DFT results

[DFT (r2SCAN)] Y3RuIr2In2Sn (No. 38): quadrupole coupling size (In) = 64.4 MHz, highest NQR line (In) = 10.7 MHz, field gradient Vzz (Sn) = 5.26 ×10²¹ V/m², field gradient's asymmetry (Sn) = 0.43
[DFT (r2SCAN)] Ac2Pa2O7 (No. 227): distance to the next valence band = 0.21 eV
[r²SCAN+rVV10] La4SnSbTe2 (P2/m): plasma frequency = 3.03 eV, rms Fermi velocity = 6.31 ×10⁵ m/s, resistivity times mean free path = 33.9 ×10⁻¹⁶ Ω m², lowest plasma frequency = 3.01 eV, highest plasma frequency = 3.04 eV, resistivity times mean free path along best axis = 33.4 ×10⁻¹⁶ Ω m²
[DFT (r2SCAN)] Na3Au(S2O3)2·2H2O (No. 14): electrons per atom (filled shells, Au 5d) = 9.6, band centre from the valence band top (filled shells, Au 5d) = -2.29 eV, electrons per atom (filled shells, H 1s) = 0.4, band centre from the valence band top (filled shells, H 1s) = -7.52 eV, electrons per atom (filled shells, S 3p) = 2.9, band centre from the valence band top (filled shells, S 3p) = -3.25 eV